Relaxed structures from a DFT study of N on O's site near the interface of Al2O3 on GaN(0001)

They can include metastable forms and reference structures, such as a clean host or a free molecule. Learned potentials proposed many of the starting structures, and made any amorphous part.

A periodic cell (Al52Ga75H4N76O78, charge +1), relaxed in r2SCAN:
285
Lattice="11.4785 0 0 -0.4415 11.47 0 -0.3313 -0.3754 23.6772" pbc="T T T"
N 7.852 5.498 0.044
N 0.791 10.097 0.048
N 8.736 2.457 0.122
N 2.523 4.026 0.087
N 10.951 4.794 0.104
N 6.948 8.556 0.149
N 6.528 0.173 0.239
N 0.331 1.694 0.199
N 4.735 6.275 0.168
N 3.883 9.365 0.181
N 1.67 7.071 0.263
N 10.034 7.838 0.308
N 9.148 10.894 0.299
Ga 5.151 1.49 0.681
Ga 2.15 2.213 0.708
Ga 7.349 3.739 0.688
Ga 10.471 3.02 0.771
Ga 4.308 4.478 0.763
Ga 1.211 5.25 0.81
Ga 9.572 6.001 0.806
Ga 6.543 6.75 0.777
Ga 3.466 7.575 0.83
Ga 0.332 8.364 0.848
Ga 5.65 9.827 0.827
Ga 2.537 10.637 0.754
Ga 10.961 11.344 0.813
Ga 8.289 0.733 0.864
Ga 8.668 9.085 0.897
N 5.172 1.438 2.673
N 2.1 2.203 2.681
N 10.491 2.972 2.725
N 7.384 3.725 2.688
N 4.296 4.489 2.726
N 6.516 6.78 2.74
N 2.529 10.617 2.718
N 8.274 0.686 2.791
N 1.213 5.261 2.754
N 9.599 6.008 2.761
N 3.423 7.557 2.768
N 0.339 8.326 2.784
N 8.705 9.082 2.82
N 5.632 9.845 2.767
N 10.942 11.37 2.754
Ga 3.417 0.932 3.349
Ga 5.626 3.211 3.343
Ga 6.492 0.174 3.374
Ga 0.34 1.696 3.365
Ga 8.717 2.481 3.376
Ga 2.536 3.975 3.372
Ga 10.929 4.745 3.399
Ga 7.827 5.495 3.375
Ga 4.75 6.268 3.375
Ga 1.658 7.038 3.409
Ga 10.042 7.795 3.403
Ga 6.938 8.559 3.419
Ga 3.854 9.35 3.385
Ga 0.784 10.106 3.414
Ga 9.166 10.874 3.406
N 6.499 0.156 5.328
N 3.403 0.916 5.312
N 0.328 1.679 5.327
N 8.727 2.455 5.335
N 5.624 3.209 5.308
N 2.525 3.971 5.336
N 7.829 5.503 5.335
N 4.742 6.274 5.335
N 3.848 9.335 5.34
N 10.927 4.735 5.357
N 1.647 7.026 5.361
N 10.041 7.788 5.359
N 6.943 8.563 5.368
N 0.767 10.086 5.36
N 9.167 10.856 5.355
Ga 5.167 1.426 5.946
Ga 4.298 4.484 5.948
Ga 8.274 0.662 5.955
Ga 2.086 2.185 5.976
Ga 10.494 2.95 5.992
Ga 7.389 3.717 5.957
Ga 1.207 5.245 6.006
Ga 9.594 6.003 5.987
Ga 6.507 6.774 5.982
Ga 3.413 7.547 5.973
Ga 0.324 8.301 6.002
Ga 8.72 9.069 5.989
Ga 5.613 9.843 5.976
Ga 2.527 10.606 5.987
Ga 10.931 11.368 5.994
N 8.278 0.641 7.905
N 5.153 1.415 7.894
N 2.077 2.175 7.94
N 7.394 3.705 7.911
N 4.296 4.488 7.906
N 9.587 5.987 7.947
N 6.507 6.778 7.948
N 3.402 7.543 7.931
N 8.724 9.056 7.949
N 5.603 9.838 7.935
N 2.512 10.591 7.944
N -0.1 -0.123 7.952
N 10.504 2.936 7.961
N 1.201 5.239 7.986
N 0.317 8.282 7.961
Ga 6.501 0.169 8.529
Ga 8.721 2.418 8.537
Ga 5.618 3.193 8.501
Ga 4.726 6.276 8.541
Ga 3.398 0.901 8.572
Ga 0.331 1.639 8.623
Ga 2.547 3.95 8.557
Ga 10.899 4.728 8.616
Ga 7.823 5.483 8.571
Ga 1.652 7.035 8.604
Ga 10.034 7.76 8.601
Ga 6.944 8.582 8.553
Ga 3.832 9.322 8.578
Ga 0.759 10.055 8.618
Ga 9.168 10.849 8.574
N 5.615 3.183 10.435
N 6.49 0.203 10.467
N 3.375 0.892 10.53
N 8.726 2.407 10.473
N 2.585 3.939 10.526
N 7.786 5.473 10.548
N 4.723 6.294 10.506
N 6.929 8.614 10.53
N 3.812 9.319 10.538
N 9.181 10.841 10.519
N 0.329 1.598 10.622
N 10.885 4.725 10.619
N 1.661 7.019 10.59
N 10.015 7.725 10.559
N 0.758 9.992 10.585
Ga 6.494 6.811 11.046
Ga 5.142 1.435 11.107
Ga 10.458 2.887 11.122
Ga 7.373 3.647 11.074
Ga 4.367 4.483 11.062
Ga 1.243 5.21 11.074
Ga 8.73 9.081 11.112
Ga 5.578 9.922 11.068
Ga 8.264 0.629 11.184
Ga 2.096 2.174 11.205
Ga 3.408 7.55 11.232
Ga 2.49 10.586 11.203
Ga 9.511 5.99 11.303
Ga 0.283 8.215 11.263
Ga -0.557 11.244 11.281
H 8.304 0.523 12.715
O 7.334 3.158 12.873
O 5.061 4.589 12.869
O 1.351 5.099 12.916
O 5.239 10.211 12.88
O 4.864 1.627 12.963
O 10.408 2.947 13.046
O 6.385 7.155 12.975
O 8.886 8.928 12.953
O 1.82 2.466 13.051
O 8.915 6.093 13.13
O 0.103 7.851 13.149
O -0.375 10.695 13.096
O 2.46 10.895 13.066
N 3.808 7.439 13.175
Al 0.492 3.675 13.698
Al 5.04 6.131 13.663
Al 8.059 7.586 13.742
Al 5.643 3.076 13.765
Al 4.497 -0.111 13.899
Al 8.774 2.856 13.876
Al 5.127 8.789 13.897
Al 0.97 6.499 13.994
Al 10.462 9.155 14.047
O 2.729 7.138 14.158
Al 1.052 11.095 14.236
O -0.369 5.119 14.547
Al 2.749 2.446 14.577
O 8.686 1.314 14.782
O 4.13 3.505 14.939
Al 9.422 5.699 14.887
O 6.785 8.608 14.886
O 9.556 7.642 15.049
O 5.616 0.531 15.111
O 8.921 4.015 15.149
O 4.152 9.649 15.059
O 0.47 0.793 15.188
O 3.154 0.795 15.156
O 0.684 9.62 15.192
O 9.411 10.238 15.245
O 6.644 2.975 15.277
Al 10.184 0.495 15.372
O 1.281 3.253 15.357
O 4.906 6.529 15.403
Al 7.099 1.197 15.685
O 7.532 5.989 15.659
O 1.274 6.287 15.821
Al 7.91 9.639 15.949
Al 3.03 6.651 16.015
Al 6.466 7.311 16.244
Al 7.472 4.243 16.28
Al 0.169 4.96 16.301
Al 4.577 0.932 16.557
O 7.264 11.09 16.629
Al 0.629 2.006 16.662
Al 4.393 4.016 16.652
Al 4.048 9.317 16.749
O 10.348 1.5 16.818
O 10.104 5.841 16.766
O 2.638 8.232 16.827
Al 1.041 9.119 16.82
Al 9.62 7.54 16.981
O 7.963 8.246 17.058
O 6.221 1.501 17.298
O 3.855 2.439 17.284
O 3.269 5.295 17.253
O 5.964 4.543 17.375
O 5.309 8.16 17.372
O 10.852 8.767 17.39
O 0.09 3.632 17.498
O 3.996 10.879 17.556
O 8.584 3.906 17.733
Al 9.596 2.509 18.021
O 1.558 1.413 18.079
Al 7.181 0.389 18.154
O 1.542 9.882 18.421
O 8.542 1.238 18.771
Al 9.085 5.328 18.756
O 9.642 7.103 18.896
Al 3.356 2.379 18.984
Al 10.336 9.398 19.005
Al 5.042 7.721 19.09
Al 1.573 0.019 19.181
Al 5.889 4.654 19.206
Al 2.899 5.398 19.203
O -0.605 11.087 19.216
O 2.178 3.74 19.28
O 1.583 6.675 19.276
O 8.72 10.112 19.3
O 5.945 10.806 19.315
Al 0.36 3.518 19.369
O 4.626 6.036 19.353
O 3.719 8.864 19.421
Al 4.122 10.711 19.44
O 10.624 2.232 19.472
O 10.698 4.938 19.524
O 3.392 0.652 19.635
Al 1.9 8.471 19.598
Al 9.908 0.558 19.687
O 4.848 3.269 19.685
O 7.538 5.178 19.726
Al -0.251 6.681 19.8
O 6.501 8.091 19.927
Al 7.165 9.665 19.859
O 0.054 8.515 20.018
O 1.563 -0.273 21.119
O 0.569 3.641 21.294
O 3.005 5.211 21.261
O 3.952 10.64 21.349
O 9.347 0.639 21.409
O 6.732 2.088 21.36
O 1.999 8.643 21.427
O 5.783 4.801 21.53
O 3.399 2.331 21.557
Al 5.245 2.956 21.571
O 8.963 3.856 21.587
O 10.779 6.356 21.551
O 7.283 9.744 21.625
Al 3.138 0.495 21.69
Al 7.593 5.132 21.669
O 8.021 6.925 21.726
O 4.811 7.661 21.715
O 10.045 9.28 21.767
Al 0.46 9.608 21.782
Al 8.347 2.14 21.916
Al 2.249 3.705 21.874
Al 10.617 4.531 21.88
Al 6.626 8.072 21.893
Al 4.443 5.915 21.981
Al 3.625 9.005 22.004
Al 9.622 7.544 22.164
Al 8.78 10.49 22.161
H 6.233 -0.225 22.895
H -0.019 1.297 22.855
H 1.334 6.719 22.919
N 3.079 0.526 23.656
N 5.256 2.873 23.659

A periodic cell (Al52Ga75H4N76O78, charge +2, net moment 1 μB), relaxed in r2SCAN:
285
Lattice="11.4785 0 0 -0.4415 11.47 0 -0.3313 -0.3754 23.6772" pbc="T T T"
N 7.85 5.498 0.046
N 0.79 10.096 0.047
N 8.733 2.458 0.121
N 2.522 4.026 0.085
N 10.948 4.795 0.096
N 6.526 0.174 0.238
N 0.329 1.695 0.197
N 4.735 6.275 0.168
N 6.948 8.556 0.15
N 3.883 9.365 0.178
N 1.669 7.071 0.261
N 10.031 7.838 0.308
N 9.145 10.895 0.299
Ga 5.147 1.491 0.674
Ga 2.148 2.213 0.7
Ga 7.345 3.74 0.681
Ga 2.535 10.636 0.746
Ga 10.469 3.023 0.76
Ga 4.304 4.479 0.757
Ga 1.207 5.251 0.799
Ga 9.57 6.002 0.798
Ga 6.541 6.751 0.772
Ga 3.465 7.576 0.823
Ga 0.33 8.365 0.842
Ga 5.648 9.827 0.82
Ga 10.959 11.344 0.806
Ga 8.287 0.735 0.858
Ga 8.667 9.087 0.892
N 5.171 1.436 2.672
N 2.1 2.201 2.679
N 10.492 2.972 2.721
N 7.384 3.725 2.687
N 4.295 4.488 2.724
N 1.213 5.26 2.75
N 6.516 6.779 2.739
N 2.529 10.615 2.715
N 8.273 0.686 2.788
N 9.6 6.007 2.758
N 3.423 7.556 2.765
N 0.34 8.325 2.781
N 8.705 9.082 2.819
N 5.632 9.844 2.764
N 10.943 11.37 2.751
Ga 3.417 0.928 3.346
Ga 5.628 3.208 3.34
Ga 6.493 0.172 3.372
Ga 0.341 1.694 3.362
Ga 8.72 2.479 3.373
Ga 2.536 3.972 3.368
Ga 10.931 4.743 3.396
Ga 7.83 5.493 3.372
Ga 4.751 6.266 3.372
Ga 1.659 7.035 3.405
Ga 10.044 7.793 3.4
Ga 6.94 8.557 3.416
Ga 3.856 9.347 3.382
Ga 0.785 10.104 3.411
Ga 9.168 10.873 3.403
N 6.499 0.156 5.325
N 3.402 0.915 5.309
N 0.328 1.678 5.324
N 8.727 2.455 5.332
N 5.623 3.208 5.305
N 2.524 3.971 5.333
N 7.829 5.503 5.332
N 4.741 6.273 5.332
N 3.848 9.335 5.337
N 10.927 4.735 5.354
N 1.646 7.025 5.358
N 10.041 7.788 5.356
N 6.943 8.563 5.364
N 0.767 10.086 5.358
N 9.168 10.856 5.353
Ga 5.164 1.428 5.947
Ga 4.296 4.486 5.95
Ga 8.272 0.664 5.957
Ga 2.084 2.187 5.979
Ga 10.493 2.952 5.995
Ga 7.388 3.719 5.959
Ga 1.206 5.246 6.009
Ga 9.593 6.004 5.989
Ga 6.505 6.775 5.985
Ga 3.411 7.548 5.976
Ga 0.322 8.302 6.005
Ga 8.719 9.07 5.991
Ga 5.611 9.845 5.979
Ga 2.525 10.607 5.99
Ga 10.929 11.37 5.997
N 8.28 0.639 7.903
N 5.154 1.413 7.89
N 2.078 2.175 7.938
N 7.396 3.704 7.908
N 4.297 4.487 7.903
N 9.588 5.986 7.945
N 6.509 6.776 7.945
N 3.403 7.541 7.928
N 8.725 9.055 7.947
N 5.604 9.837 7.933
N 2.512 10.589 7.942
N -0.098 -0.124 7.95
N 10.506 2.935 7.959
N 1.202 5.237 7.983
N 0.318 8.281 7.959
Ga 6.504 0.166 8.533
Ga 8.724 2.416 8.542
Ga 5.62 3.19 8.505
Ga 4.729 6.274 8.547
Ga 3.4 0.899 8.578
Ga 0.334 1.637 8.631
Ga 2.55 3.948 8.563
Ga 10.901 4.726 8.623
Ga 7.826 5.481 8.577
Ga 1.655 7.033 8.61
Ga 10.036 7.758 8.608
Ga 6.947 8.579 8.559
Ga 3.834 9.319 8.584
Ga 0.761 10.053 8.624
Ga 9.171 10.847 8.58
N 5.618 3.181 10.433
N 6.492 0.201 10.466
N 3.377 0.89 10.528
N 8.729 2.404 10.472
N 2.588 3.938 10.526
N 7.788 5.471 10.547
N 4.726 6.293 10.505
N 6.932 8.612 10.529
N 3.814 9.317 10.536
N 9.185 10.84 10.519
N 0.331 1.597 10.621
N 10.886 4.724 10.617
N 1.663 7.018 10.589
N 10.017 7.724 10.559
N 0.759 9.99 10.585
Ga 5.144 1.434 11.111
Ga 10.459 2.887 11.129
Ga 7.374 3.646 11.079
Ga 4.369 4.482 11.068
Ga 1.244 5.209 11.08
Ga 6.496 6.81 11.054
Ga 8.732 9.08 11.12
Ga 5.579 9.921 11.072
Ga 8.265 0.629 11.189
Ga 2.098 2.173 11.212
Ga 3.409 7.549 11.239
Ga 2.491 10.585 11.209
Ga 9.512 5.99 11.31
Ga 0.284 8.214 11.27
Ga -0.555 11.245 11.29
H 8.307 0.513 12.719
O 7.336 3.152 12.871
O 5.068 4.59 12.867
O 1.352 5.1 12.918
O 5.242 10.209 12.879
O 4.864 1.627 12.96
O 10.408 2.949 13.047
O 6.388 7.155 12.976
O 8.889 8.928 12.956
O 1.819 2.466 13.052
O 8.918 6.093 13.13
O 0.105 7.851 13.148
O -0.37 10.7 13.099
O 2.462 10.892 13.064
N 3.809 7.437 13.176
Al 0.492 3.676 13.705
Al 5.043 6.129 13.668
Al 5.643 3.073 13.767
Al 8.062 7.586 13.75
Al 4.496 -0.116 13.903
Al 8.774 2.856 13.882
Al 5.132 8.788 13.901
Al 0.97 6.5 13.997
Al 10.468 9.159 14.056
O 2.73 7.139 14.157
Al 1.058 11.101 14.245
Al 2.749 2.444 14.579
O -0.366 5.122 14.551
O 8.688 1.312 14.782
O 4.131 3.505 14.933
Al 9.424 5.7 14.891
O 6.787 8.609 14.887
O 5.615 0.536 15.109
O 9.56 7.641 15.05
O 4.154 9.652 15.057
O 0.472 0.794 15.199
O 3.15 0.788 15.15
O 8.924 4.017 15.151
O 0.683 9.619 15.19
O 9.413 10.239 15.25
O 6.649 2.975 15.274
Al 10.185 0.497 15.381
O 1.284 3.253 15.359
O 4.906 6.532 15.404
Al 7.1 1.197 15.685
O 7.533 5.992 15.653
O 1.274 6.295 15.823
Al 3.031 6.655 16.017
Al 7.911 9.641 15.953
Al 6.468 7.312 16.247
Al 7.473 4.245 16.278
Al 0.171 4.968 16.307
Al 4.58 0.933 16.557
Al 4.391 4.019 16.646
O 7.263 11.092 16.631
Al 0.629 2.014 16.668
Al 4.05 9.321 16.748
O 10.348 1.508 16.823
O 10.102 5.842 16.773
O 2.641 8.236 16.828
Al 1.043 9.119 16.819
Al 9.621 7.541 16.983
O 7.965 8.247 17.061
O 6.22 1.505 17.297
O 3.851 2.44 17.273
O 3.267 5.296 17.252
O 5.962 4.547 17.368
O 5.31 8.163 17.373
O 10.855 8.767 17.392
O 0.099 3.642 17.504
O 3.995 10.882 17.556
O 8.58 3.909 17.735
Al 9.583 2.507 18.026
O 1.564 1.427 18.092
Al 7.176 0.39 18.155
O 1.542 9.884 18.422
O 8.536 1.237 18.778
Al 9.084 5.33 18.756
O 9.644 7.102 18.901
Al 3.339 2.376 18.969
Al 10.338 9.403 19.003
Al 5.042 7.722 19.088
Al 1.573 0.02 19.182
Al 5.885 4.652 19.195
Al 2.896 5.401 19.196
O -0.605 11.092 19.212
O 2.177 3.744 19.288
O 1.578 6.677 19.274
O 8.723 10.114 19.31
O 5.944 10.805 19.315
Al 0.359 3.516 19.368
O 4.623 6.036 19.356
O 3.72 8.864 19.429
Al 4.123 10.712 19.44
O 10.618 2.234 19.472
O 10.69 4.934 19.544
O 3.391 0.653 19.639
Al 1.9 8.472 19.596
Al 9.907 0.559 19.688
O 4.842 3.268 19.678
O 7.531 5.178 19.724
Al -0.251 6.685 19.802
O 6.5 8.091 19.929
Al 7.165 9.665 19.858
O 0.053 8.522 20.024
O 1.561 -0.274 21.121
O 0.567 3.631 21.297
O 2.999 5.215 21.266
O 9.347 0.642 21.411
O 6.725 2.082 21.366
O 1.998 8.641 21.428
O 3.954 10.643 21.352
O 5.779 4.796 21.535
O 3.401 2.331 21.565
Al 5.238 2.955 21.553
O 8.955 3.856 21.587
O 10.783 6.362 21.556
O 7.279 9.744 21.627
Al 3.138 0.496 21.681
Al 7.588 5.131 21.656
O 8.019 6.922 21.73
O 4.812 7.66 21.721
O 10.042 9.28 21.774
Al 0.457 9.605 21.772
Al 8.343 2.14 21.908
Al 2.248 3.705 21.864
Al 10.614 4.533 21.857
Al 6.625 8.071 21.886
Al 4.442 5.915 21.974
Al 3.625 9.005 21.994
Al 9.62 7.545 22.161
Al 8.778 10.491 22.155
H 6.23 -0.224 22.894
H -0.021 1.298 22.852
H 1.333 6.72 22.917
N 3.077 0.525 23.656
N 5.254 2.873 23.664

A periodic cell (Al52Ga75H4N76O78, charge -1), relaxed in r2SCAN:
285
Lattice="11.4785 0 0 -0.4415 11.47 0 -0.3313 -0.3754 23.6772" pbc="T T T"
N 7.861 5.504 0.038
N 0.792 10.096 0.026
N 8.738 2.462 0.101
N 2.524 4.006 0.089
N 10.951 4.796 0.103
N 6.966 8.559 0.147
N 6.54 0.179 0.228
N 0.336 1.694 0.183
N 4.752 6.271 0.158
N 1.687 7.068 0.241
N 3.909 9.374 0.187
N 10.048 7.84 0.274
N 9.154 10.892 0.275
Ga 5.16 1.49 0.673
Ga 2.159 2.195 0.702
Ga 7.355 3.743 0.669
Ga 4.314 4.475 0.745
Ga 2.544 10.632 0.737
Ga 8.302 0.738 0.843
Ga 10.474 3.02 0.751
Ga 1.219 5.248 0.788
Ga 9.579 6.011 0.789
Ga 6.556 6.756 0.766
Ga 3.485 7.578 0.805
Ga 0.343 8.364 0.818
Ga 5.673 9.834 0.822
Ga 10.965 11.344 0.787
Ga 8.688 9.086 0.875
N 5.186 1.447 2.663
N 2.112 2.205 2.67
N 10.502 2.979 2.707
N 7.398 3.733 2.671
N 4.309 4.495 2.708
N 1.226 5.269 2.732
N 9.613 6.022 2.741
N 6.531 6.793 2.726
N 3.438 7.568 2.744
N 2.54 10.629 2.702
N 10.953 11.382 2.731
N 8.288 0.698 2.771
N 0.354 8.339 2.756
N 8.724 9.097 2.799
N 5.651 9.861 2.757
Ga 3.433 0.942 3.341
Ga 5.642 3.22 3.331
Ga 6.509 0.191 3.366
Ga 0.352 1.705 3.353
Ga 8.729 2.49 3.366
Ga 2.548 3.982 3.351
Ga 10.941 4.755 3.377
Ga 7.842 5.504 3.354
Ga 4.763 6.278 3.35
Ga 1.672 7.05 3.381
Ga 10.059 7.808 3.381
Ga 6.957 8.574 3.4
Ga 3.869 9.363 3.363
Ga 0.795 10.12 3.394
Ga 9.179 10.89 3.392
N 6.517 0.183 5.315
N 3.424 0.942 5.3
N 0.348 1.7 5.311
N 8.743 2.471 5.323
N 5.645 3.224 5.291
N 2.54 3.985 5.308
N 10.94 4.75 5.329
N 7.85 5.518 5.305
N 4.759 6.291 5.301
N 1.66 7.046 5.326
N 10.059 7.81 5.328
N 6.964 8.591 5.34
N 3.865 9.362 5.311
N 0.784 10.115 5.336
N 9.184 10.885 5.339
Ga 4.314 4.5 5.922
Ga 6.53 6.796 5.945
Ga 3.431 7.57 5.937
Ga 11.389 -0.075 5.989
Ga 8.287 0.683 5.964
Ga 5.186 1.448 5.953
Ga 2.105 2.206 5.976
Ga 10.511 2.967 5.982
Ga 7.409 3.739 5.951
Ga 1.223 5.26 5.976
Ga 9.612 6.025 5.962
Ga 0.341 8.328 5.973
Ga 8.743 9.095 5.969
Ga 5.631 9.87 5.96
Ga 2.546 10.634 5.973
N -0.079 -0.079 7.941
N 8.288 0.668 7.915
N 5.175 1.446 7.899
N 2.099 2.207 7.936
N 10.524 2.957 7.941
N 7.421 3.737 7.898
N 4.314 4.508 7.861
N 1.215 5.257 7.936
N 9.61 6.022 7.91
N 6.541 6.812 7.885
N 3.422 7.573 7.874
N 0.338 8.328 7.917
N 8.758 9.094 7.915
N 5.625 9.876 7.905
N 2.537 10.637 7.918
Ga 8.746 2.449 8.544
Ga 5.638 3.233 8.502
Ga 4.76 6.303 8.479
Ga 1.667 7.059 8.543
Ga 6.973 8.614 8.517
Ga 3.852 9.352 8.547
Ga 6.507 0.192 8.566
Ga 3.419 0.939 8.599
Ga 0.356 1.679 8.644
Ga 2.571 3.989 8.551
Ga 10.911 4.755 8.588
Ga 7.844 5.53 8.555
Ga 10.062 7.793 8.574
Ga 0.789 10.099 8.596
Ga 9.194 10.88 8.576
N 5.645 3.247 10.421
N 4.772 6.32 10.387
N 6.983 8.655 10.448
N 6.484 0.221 10.516
N 8.761 2.441 10.478
N 2.603 4 10.508
N 7.818 5.533 10.514
N 1.657 7.045 10.48
N 10.058 7.764 10.523
N 3.83 9.348 10.479
N 0.797 10.058 10.548
N 9.217 10.883 10.518
N 3.393 0.944 10.558
N 0.361 1.652 10.643
N 10.88 4.755 10.563
Ga 7.412 3.713 11.031
Ga 1.223 5.249 11.024
Ga 4.393 4.565 11.072
Ga 6.489 6.854 11.059
Ga 3.449 7.539 11.131
Ga 8.764 9.109 11.092
Ga 5.607 9.886 11.075
Ga 8.281 0.659 11.177
Ga 5.155 1.514 11.166
Ga 10.496 2.944 11.164
Ga 0.333 8.279 11.187
Ga 2.536 10.615 11.206
Ga 2.128 2.255 11.257
Ga 9.538 6.036 11.286
Ga -0.514 11.288 11.299
H 8.327 0.576 12.71
O 6.446 7.362 12.823
O 4.865 1.914 12.947
O 7.396 3.319 12.852
O 4.919 4.726 12.876
O 1.18 5.28 12.868
O 9.036 8.922 12.919
O 5.219 9.868 12.875
N 3.458 7.273 12.982
O 1.864 2.659 13.075
O 10.451 3.097 13.077
O 8.969 6.152 13.117
O 0.359 8.026 13.091
O -0.286 10.746 13.095
O 2.532 10.871 13.095
Al 1.691 6.897 13.535
Al 8.019 7.662 13.643
Al 5.72 3.284 13.657
Al 5.027 8.215 13.786
Al 8.817 2.911 13.86
Al 0.511 3.893 13.881
Al 4.145 10.838 13.941
Al 4.019 5.754 14.091
Al 10.561 9.162 14.053
Al 1.106 11.179 14.29
Al 2.789 2.523 14.593
O 8.656 1.353 14.741
O -0.373 5.109 14.906
Al 9.383 5.742 14.871
O 6.947 8.608 14.854
O 5.539 0.398 15.003
O 4.017 3.876 14.978
O 2.402 6.107 14.979
O 4.131 9.364 14.985
O 5.069 6.793 15.07
O 9.71 7.627 15.107
O 0.405 0.816 15.165
O 3.045 0.846 15.213
O 6.54 2.979 15.241
O 8.882 4.026 15.16
O 9.443 10.235 15.194
O 0.748 9.685 15.251
Al 10.134 0.488 15.363
O 1.337 3.196 15.44
Al 7.009 1.172 15.567
O 7.521 5.968 15.624
Al 7.955 9.628 15.919
Al 6.483 7.323 16.107
Al 7.441 4.245 16.268
Al 4.491 0.84 16.467
O 7.277 11.103 16.537
Al 0.593 1.975 16.632
Al -0.233 5.008 16.646
Al 4.341 4.04 16.738
Al 2.279 6.44 16.669
Al 3.999 9.119 16.682
O 10.313 1.375 16.868
O 2.49 8.189 16.923
Al 0.966 9.207 16.918
O 9.666 5.824 16.996
Al 9.632 7.611 16.997
O 7.979 8.284 17.086
O 6.129 1.417 17.19
O 3.826 2.415 17.22
O 0.666 6.338 17.229
O 5.296 8.046 17.345
O 5.922 4.573 17.377
O 10.777 8.912 17.44
O 3.938 10.748 17.436
O 3.239 5.229 17.527
O -0.131 3.496 17.552
O 8.472 3.801 17.773
Al 9.578 2.467 18.024
Al 7.155 0.367 18.056
O 1.522 1.409 18.109
O 1.571 9.908 18.504
Al 9.039 5.358 18.695
O 8.48 1.197 18.764
Al 3.257 2.329 18.899
O 9.707 7.253 19.03
Al 5.069 7.682 19.065
Al 10.25 9.275 19.127
Al 1.512 0.008 19.23
Al 5.887 4.65 19.203
O 5.893 10.798 19.225
Al 4.075 10.673 19.334
O -0.64 11.01 19.321
Al 0.28 3.459 19.412
O 2.102 3.668 19.362
Al 2.941 5.303 19.421
O 3.751 8.829 19.422
O 8.669 10.127 19.36
O 10.553 2.173 19.538
O 10.666 4.942 19.509
O 4.663 6.027 19.492
O 3.397 0.637 19.593
O 1.726 6.65 19.56
Al 9.843 0.49 19.673
O 4.774 3.295 19.654
O 7.527 5.215 19.715
Al 1.953 8.458 19.657
Al -0.165 6.66 19.769
O 6.497 8.101 19.935
Al 7.096 9.699 19.858
O 0.134 8.513 20.071
O 1.575 -0.245 21.146
O 6.716 2.086 21.337
O 0.531 3.61 21.331
O 3.055 5.108 21.329
O 3.982 10.643 21.317
O 9.303 0.627 21.412
Al 5.225 2.944 21.543
O 5.809 4.762 21.543
O 10.81 6.337 21.549
O 2.047 8.693 21.477
O 3.414 2.289 21.58
O 8.95 3.859 21.584
Al 7.6 5.133 21.649
O 7.226 9.767 21.633
Al 3.171 0.473 21.674
O 8.022 6.924 21.726
O 10.023 9.27 21.723
Al 0.474 9.607 21.749
O 4.831 7.658 21.752
Al 8.336 2.134 21.885
Al 2.229 3.628 21.879
Al 10.601 4.538 21.881
Al 6.633 8.074 21.883
Al 4.486 5.903 21.965
Al 3.673 9.026 22.008
Al 9.64 7.527 22.117
Al 8.755 10.478 22.133
H -0.01 1.299 22.838
H 6.242 -0.223 22.884
H 1.345 6.717 22.897
N 3.094 0.515 23.654
N 5.262 2.869 23.654
